DFT results

When a (010) film of Ga₂PSb (approximately 7 Å in thickness, {11-20}-oriented in the parent hexagonal frame, aluminum in place of the outermost gallium) is calculated with DFT-PBEsol, the work function is 4.46 eV. When Mn₄Co₄SiGe₃ in Pm, No. 6 is calculated with DFT-PBEsol, the net magnetic moment is 1.18 μB per atom. When a neutral Se vacancy defect (VSe) (site 5 of 5) in W₂Mo₃S₅Se₅ in Cm, No. 8 (pure-element reservoirs, 30-atom supercell) is calculated with r²SCAN+rVV10, the formation energy is 2.88 eV. We ran N12 on the (11-20) Co₃Cu₂Al₂ surface in R3m, No. 160 (5.2 Å thick layer) and found that its density of states within about 0.2 eV of the Fermi level is 0.862 states/eV per atom, its spin polarisation near the Fermi level is -58.44 % and its largest spin moment on one atom is 1.716 μB. We ran BEEF-vdW on a (110) film of V2Mo (about 11 Å thick) and found that its work function is 4.84 eV. When Ag substituting for Ni (4-fold site) in Ca2Ni3GaSi4 in C222 (1 in 9) is calculated with r²SCAN+rVV10, the substitution energy is 0.63 eV. When the (0001) Ti₂TaMo₂ surface in R-3m, No. 166 (9.2 Å thick layer) is calculated with LDA (VWN), the density of states within about 0.2 eV of the Fermi level is 1.310 states/eV per atom. We ran DFT-r2SCAN on Rb on the K site in K<sub>2</sub>AuBr<sub>4</sub> in P4/mmm (1 in 8) and found that its substitution energy is -0.05 eV. When KRhSe₂ in R3m, No. 160 is calculated with DD-r²SCANH, the computed widest gap near the Fermi level is 1.661 eV and the computed gap between filled and empty levels is 1.661 eV. We ran r²SCAN+D3(BJ) on Zn replacing In (ZnIn) (11-fold site) in Cu₂In₃ in P-3m1, No. 164 (1-in-18 replacement) and found that its density of states within about 0.4 eV of the Fermi level is 0.320 states/eV per atom. We ran DFT (LDA) on the (001) SrIrIn₂ surface in Cmcm, No. 63 (16.1 Å thick layer) (remark: doubtful: it includes the strain energy of another functional's geometry) and found that its surface energy is 1.19 J/m². When a neutral S vacancy (site 1 of 4) in a sheet of Hf3PtS8 (36-atom cell) is calculated with DFT-PBEsol, the ionization potential is 6.07 eV. When the (11-20) CoRhF₆ surface in R-3, No. 148 (9.9 Å thick layer) is calculated with DFT-r2SCAN, the net magnetic moment is 0.50 μB per atom. When Nb substituting for V in UV2O6 in P-31m (16.7% Nb) is calculated with DFT-PBEsol, the lattice constant a is 4.972 Å, the lattice constant c is 4.849 Å, the mean distance from the doped site to its 6 nearest neighbours is 1.989 Å and the change in volume per atom is 2.695 %. We ran DFT-PBEsol on the (11-20) LiCeCu₂P₂ surface in P-3m1, No. 164 (5.9 Å thick layer) and found that its spin polarisation near the Fermi level is 74.05 % and its largest spin moment on one atom is 0.782 μB. When Ir substituting for Pt in Ru2PtGa4 in I4/mmm (1 in 4) is calculated with DFT (LDA) (remark: doubtful: it includes the strain energy of another functional's geometry), the substitution energy is 0.11 eV. We ran DFT-PBEsol on K₃NbO₂SeS in Cm, No. 8 and found that its transverse speed of sound in a polycrystal is 1.782 km/s and its elastic Debye temperature is 195.0 K. When the (010) PdAuBi₄ surface in P2₁/c, No. 14 (6.8 Å thick layer) is calculated with DFT-HSE06 (remark: doubtful), the density of states within about 0.2 eV of the Fermi level is 0.477 states/eV per atom. When P replacing S (PS) (site 1 of 3) in wurtzite-stannite Cu₂ZnGeS₄ in Pmn2₁, No. 31 (1-in-16 replacement) is calculated with r²SCAN+D3(BJ) (remark: doubtful: it includes the strain energy of another functional's geometry), the substitution energy is 1.40 eV. We ran HISS on the (101) Nb₂PdSi₂ surface in P4/mbm, No. 127 (12.7 Å thick layer) (remark: doubtful: it includes the strain energy of another functional's geometry) and found that its surface energy is 2.54 J/m². We ran DFT-PBEsol on RuCo₄InGa₂ in I4/mmm, No. 139 (remark: doubtful: the cell and its end members may not have kept one structure) and found that its energy of mixing from RuCo4Ga3 and RuCo4In3 in the P4/mmm structure is 27.27 meV/atom. We ran DFT-HSE06 on the (010) SrTa₂O₆ surface in C2/m, No. 12 (5.8 Å thick layer) and found that its ionization potential is 7.45 eV. We ran SevenNet-0 (machine-learned potential) on Si substituting for C (site 1 of 2) in Hf8C4N in R-3m (1 in 8) and found that its substitution energy is 2.30 eV. When AlGaN2 in P3m1 is calculated with WC (remark: doubtful: it includes the strain energy of another functional's geometry), the formation energy is -1.19 eV per atom. We ran HSE12s on the (10-10) surface of Y3PtPd2In3 in P-62m (6.6 Å film) and found that its computed band gap is 0.00 eV. When the (010) Ag₂HgGeSSe₃ surface in Cm, No. 8 (4.1 Å thick layer) is calculated with MS-B86bl (remark: doubtful: it includes the strain energy of another functional's geometry), the surface energy is 0.18 J/m². When the (001) CsAuSe₃ surface in C2/c, No. 15 (7.1 Å thick layer) is calculated with DFT-r2SCAN, the surface energy is 0.12 J/m². When the (100) Cs₂NbSeCl₅ surface in I4mm, No. 107 (14.6 Å thick layer) is calculated with MS2 (remark: doubtful: it includes the strain energy of another functional's geometry), the surface energy is 0.09 J/m². When the (100) Pt₈Ni surface in I4/mmm, No. 139 (12.3 Å thick layer) is calculated with DFT-r2SCAN, the net magnetic moment is 0.33 μB per atom. We ran rVV10 on a sheet of Sn₄GeSSe₉ in Cm, No. 8 (1-layer slab) and found that its formation energy is -0.16 eV per atom. We ran DFT-PBEsol on a neutral Hg-on-Na antisite defect (HgNa) in Na₂HgBr₄ in Cmmm, No. 65 (pure-element reservoirs, 28-atom supercell) and found that its formation energy is 3.35 eV. When Pd replacing Mg (PdMg) in wolframite-type MgMoO₄ in P2/c, No. 13 (1-in-4 replacement) is calculated with DFT-HSE06, the substitution energy is 5.85 eV.